DFT results

An O atom (bonded to 1 In and 2 Ga; 3.95 Å from the defect) at an O vacancy (charge +2; the missing O was bonded to 2 In and 2 Zn; nearest metals Zn at 1.6 Å, Zn at 1.9 Å, In at 2.5 Å, In at 2.6 Å and Ga at 3.0 Å) in amorphous InGaZnO4 (cooled at 270 K/ps) was studied in HSE06 on r2SCAN geometries (remark: such values missed their lab check; a learned potential made the glass; includes a lasting rearrangement of the glass), where its quadrupole coupling C_Q of ¹⁷O equals 4.14 MHz. Within PBEsol ΔSCF on r2SCAN+rVV10 geometries, a C atom (in C4H11N2, which has no bond to the surface; bonded to 3 H and C) of reacted N,N'-dimethylacetamidine (turned into C4H11N2 (with H from the slab, with no bond to the surface)) on α-cristobalite SiO2 (101) with silanol number αOH = 4.9 nm⁻² (single silanols) (coverage 0.61 per nm²) (remark: its lab check passed, but had no case like this; other products may be lower) is found to have a core-level C 1s binding energy (from the vacuum level of the adsorbate-free surface, calibrated to one measured line) of 291.55 eV.